According to r2SCAN+D3(BJ)-ATM, double perovskite TaLa2NaO6 (remark: doubtful: it includes the strain energy of another functional's geometry) has an enthalpy of formation of -3.38 eV atom⁻¹. According to LDA, ZrY3 (Pm-3m, No. 221) has an enthalpy of formation of 0.08 eV atom⁻¹.